Calculations on C<sub>18</sub>H<sub>18</sub>Br<sub>2</sub>N<sub>2</sub>O<sub>2</sub> (space group P-1, #2) (under 1 GPa pressure) with PET-MAD-S 1.6+D3(BJ) (machine-learned potential) (remark: without LO-TO splitting) yield a highest optical phonon frequency at Γ of 3419 cm⁻¹.